First-principles data

Hf₃Zr₂C₄N [R3̄m], neutral point defect V_C (next to 6 Hf), 30-atom cell by r2SCAN meta-GGA -> average outward displacement of the defect's nearest neighbors 0.103 Å, largest atomic shift in the host crystal 0.108 Å
Al₃B₅N₅P₃ [Cm], neutral point defect V_Al (site 3 of 3), 32-atom cell by r2SCAN+D3(BJ) -> average outward displacement of the defect's nearest neighbors 0.236 Å, largest atomic shift in the host crystal 0.492 Å
CsMgTlF₄ [I4mm], neutral point defect Tl_Cs, 35-atom cell by r2SCAN meta-GGA -> average outward displacement of the defect's nearest neighbors -0.038 Å, largest atomic shift in the host crystal 0.090 Å
Ir2BiO6 [P-31m], neutral Bi-on-Ir antisite, 27-atom cell by r2SCAN meta-GGA (remark: not the ground state) -> average outward displacement of the defect's nearest neighbors 0.185 Å, largest atomic shift in the host crystal 0.221 Å
Rb₂PdSSe [Cmc2₁], neutral point defect Se_S, 30-atom cell by r2SCAN meta-GGA -> average outward displacement of the defect's nearest neighbors 0.046 Å, largest atomic shift in the host crystal 0.140 Å
Ta₃Cu [Pm3̄n], neutral point defect V_Cu, 32-atom cell by r2SCAN meta-GGA -> average outward displacement of the defect's nearest neighbors -0.015 Å, largest atomic shift in the host crystal 0.027 Å
HfV₈Mo₃ [P3m1], neutral point defect v_V (site 1 of 4), 36-atom cell by r2SCAN meta-GGA -> average outward displacement of the defect's nearest neighbors -0.160 Å, largest atomic shift in the host crystal 0.177 Å
KTiS₂ [R3m], neutral point defect V_K, 28-atom cell by r2SCAN meta-GGA -> average outward displacement of the defect's nearest neighbors 0.010 Å, largest atomic shift in the host crystal 0.140 Å
HfCu₄Zn [F4̄3m], neutral point defect Hf_Cu, 24-atom cell by r2SCAN meta-GGA -> average outward displacement of the defect's nearest neighbors 0.075 Å, largest atomic shift in the host crystal 0.108 Å
Sr₈Pd₅Au [I4̄], neutral point defect Au_Pd (site 2 of 2), 28-atom cell by r2SCAN meta-GGA -> average outward displacement of the defect's nearest neighbors 0.035 Å, largest atomic shift in the host crystal 0.059 Å
Ge₇Si₄C [Cm], neutral point defect V_Ge (site 2 of 7), 36-atom cell by r2SCAN meta-GGA -> average outward displacement of the defect's nearest neighbors 0.147 Å, largest atomic shift in the host crystal 0.590 Å
Pd₃Al [P4/mbm], neutral point defect Al_Pd (12-fold site), 32-atom cell by r2SCAN meta-GGA -> average outward displacement of the defect's nearest neighbors -0.036 Å, largest atomic shift in the host crystal 0.172 Å
RbScF₂Cl₂ [P4/mmm], neutral point defect V_Rb, 24-atom cell by r2SCAN meta-GGA -> average outward displacement of the defect's nearest neighbors 0.060 Å, largest atomic shift in the host crystal 0.066 Å
ScSbTe [I4/mmm], neutral point defect V_Sb, 30-atom cell by r2SCAN meta-GGA -> average outward displacement of the defect's nearest neighbors -0.203 Å, largest atomic shift in the host crystal 0.595 Å
Li2TiO3 [C2/c], neutral O vacancy (site 1 of 2), 36-atom cell by r2SCAN meta-GGA -> average outward displacement of the defect's nearest neighbors 0.134 Å, largest atomic shift in the host crystal 0.201 Å
antiperovskite La₃InO [Pm3̄m], neutral point defect V_O, 40-atom cell by r2SCAN meta-GGA -> average outward displacement of the defect's nearest neighbors 0.022 Å, largest atomic shift in the host crystal 0.022 Å
MgV₄AlC₂ [P6̄m2], neutral point defect v_C, 32-atom cell by r2SCAN meta-GGA -> average outward displacement of the defect's nearest neighbors -0.053 Å, largest atomic shift in the host crystal 0.111 Å
SrPtAu₁₁ [P1̄], neutral point defect V_Au (site 2 of 7), 26-atom cell by r2SCAN meta-GGA -> average outward displacement of the defect's nearest neighbors -0.111 Å, largest atomic shift in the host crystal 0.295 Å
CrPd₁₄Te [P4/mmm], neutral point defect Te_Pd (site 3 of 5), 32-atom cell by r2SCAN meta-GGA -> average outward displacement of the defect's nearest neighbors 0.021 Å, largest atomic shift in the host crystal 0.041 Å
ScRh₄Ga₃ [Pmmm], neutral point defect V_Ga (next to 6 Ga and 8 Rh), 32-atom cell by r2SCAN meta-GGA -> average outward displacement of the defect's nearest neighbors -0.017 Å, largest atomic shift in the host crystal 0.098 Å
Cu2GaAlO4 [Pmma], neutral O vacancy (next to 1 Al, 1 Cu and 2 Ga), 32-atom cell by r2SCAN meta-GGA -> average outward displacement of the defect's nearest neighbors -0.119 Å, largest atomic shift in the host crystal 0.362 Å
MgScAu4Al2 [R-3m], neutral Au-on-Al antisite, 32-atom cell by r2SCAN meta-GGA -> average outward displacement of the defect's nearest neighbors 0.038 Å, largest atomic shift in the host crystal 0.218 Å
Pt5SSe8Te [P3m1], neutral S-on-Pt antisite (site 1 of 5), 45-atom cell by r2SCAN+D3(BJ) -> average outward displacement of the defect's nearest neighbors 0.081 Å, largest atomic shift in the host crystal 0.100 Å
V₃Cr₅ [P4/mmm], neutral point defect v_Cr (next to 9 Cr and 5 V), 32-atom cell by r2SCAN meta-GGA -> average outward displacement of the defect's nearest neighbors -0.020 Å, largest atomic shift in the host crystal 0.044 Å
BaMg2AgGa [I4mm], neutral Ga-on-Ag antisite, 25-atom cell by r2SCAN meta-GGA -> average outward displacement of the defect's nearest neighbors -0.059 Å, largest atomic shift in the host crystal 0.071 Å
BaZnGa [Pnma], neutral point defect V_Zn, 24-atom cell by r2SCAN meta-GGA -> average outward displacement of the defect's nearest neighbors 0.230 Å, largest atomic shift in the host crystal 0.274 Å
CsBeBr₃ [R3m], neutral point defect V_Br, 35-atom cell by DFT (PBEsol) -> average outward displacement of the defect's nearest neighbors 1.997 Å, largest atomic shift in the host crystal 2.302 Å
Sc₂RuNi [Fm3̄m], neutral point defect V_Ni, 32-atom cell by r2SCAN meta-GGA -> average outward displacement of the defect's nearest neighbors -0.023 Å, largest atomic shift in the host crystal 0.033 Å
Ti₃CuAl₂ [P2/m], neutral point defect V_Al (site 1 of 3), 24-atom cell by r2SCAN meta-GGA -> average outward displacement of the defect's nearest neighbors -0.004 Å, largest atomic shift in the host crystal 0.056 Å
MnIr₄Ga₃ [I4/mmm], neutral point defect Ga_Mn, 32-atom cell by r2SCAN meta-GGA -> average outward displacement of the defect's nearest neighbors -0.033 Å, largest atomic shift in the host crystal 0.050 Å
BaPbHgO2Br2 [Cm], neutral Br-on-Pb antisite, 28-atom cell by HSE06 hybrid DFT -> average outward displacement of the defect's nearest neighbors 0.055 Å, largest atomic shift in the host crystal 0.321 Å
CaPt₃B [P3̄1m], neutral point defect V_Pt, 30-atom cell by r2SCAN meta-GGA -> average outward displacement of the defect's nearest neighbors -0.006 Å, largest atomic shift in the host crystal 0.080 Å